formula; system; theory; result
gas-phase addition of HCOOH to WOCl4 to form W(HCOO)(OH)Cl4; -; ωB97X-D3(BJ); "H-O distance (broken bond, in the product) 6.40 Å; H-O Mayer bond order (broken bond, in the product) 0.00; W-O distance (new bond in the product) 1.86 Å; W-O Mayer bond order (new bond in the product) 1.18; H-O distance (new bond in the product) 0.97 Å; H-O Mayer bond order (new bond in the product) 0.91"
intermediate of the gas-phase protolysis Ir(hfac)(CO)2 + HI → IrI(CO)2 + Hhfac; "singlet, whose only reacting bonds are the old Ir-O and the new Ir-I; Hhfac: hexafluoroacetylacetone (enol), hfac: hexafluoroacetylacetonate"; ωB97X-D3(BJ); "H-O distance (bond that the reaction forms) 2.56 Å; H-O Mayer bond order (bond that the reaction forms) 0.00"